First-principles data

DFT-r2SCAN predicts that the (100) facet of triclinic calcium arsenate fluoride apatite (terminated by a half-occupied layer of Ca, with O beneath) has a displacement of surface calcium atoms away from the middle of the slab of -0.36 Å.

DFT-r2SCAN predicts that the (0001) facet of LaSb5O12 (#166) (terminated by a half-occupied layer of La, with Sb beneath) has a displacement of surface lanthanum atoms away from the middle of the slab of -0.18 Å.

r2SCAN+U gives the (100) facet of LuVO3 perovskite (terminated by 2 O, with Lu beneath) a displacement of surface oxygen atoms away from the middle of the slab of -0.20 Å.

r2SCAN+rVV10 gives the (10-11) facet of RbCeTe2 (#166) (terminated by a half-occupied layer of Rb, with Te beneath) a displacement of surface rubidium atoms away from the middle of the slab of 0.04 Å.

DFT-r2SCAN gives the (100) facet of Li2Sr3 (#136) (terminated by a half-occupied layer of Sr, with 2 Li beneath) a displacement of surface strontium atoms away from the middle of the slab of -0.20 Å.

DFT-r2SCAN gives the (001) facet of tin(IV) oxide (#60) (O-terminated, with Sn, O, O, Sn, O, O and Sn beneath) a displacement of surface oxygen atoms away from the middle of the slab of 0.03 Å.

DFT-r2SCAN predicts that the (10-10) surface of LaF3 (P63cm) (ending in F over LaF, F and LaF3) has a displacement of surface fluorine atoms away from the middle of the slab of 0.50 Å.

DFT-r2SCAN gives the (011) facet of AsPO5 (#19) (O-terminated, with O, P and 2 O beneath) a displacement of surface oxygen atoms away from the middle of the slab of 0.03 Å.

DFT-r2SCAN gives the (110) facet of lithium tetrafluoroantimonate(III) (#198) (SbF-terminated, with F beneath) a displacement of surface antimony atoms away from the middle of the slab of -0.05 Å and a displacement of surface fluorine atoms away from the middle of the slab of 0.36 Å.

DFT-r2SCAN predicts that the (001) surface of Bi4Ta2O11 (P-1) (ending in half a plane of O over O) has a displacement of surface oxygen atoms away from the middle of the slab of 0.06 Å.

r2SCAN+U gives the (101) facet of PbCrO(BO3) (#62) (O-terminated, with B, Pb, 2 O, Pb and O beneath) a displacement of surface oxygen atoms away from the middle of the slab of -1.03 Å.

r2SCAN+U gives the (010) facet of Y2Co(SO4)2(TeO3)2 (#2) (O-terminated, with O and OTe beneath) a displacement of surface oxygen atoms away from the middle of the slab of -0.14 Å.